First-principles data

(100)-oriented tetragonal SnSb surface (I-4m2), d_slab = 11.9 Å
functional: PBE
surface energy per unit area: 0.20 J/m2

rhombohedral La2Zn17 (R-3m), Zr_La center, on 1 of 4 sublattice sites
functional: r²SCAN
substitution energy: 1.26 eV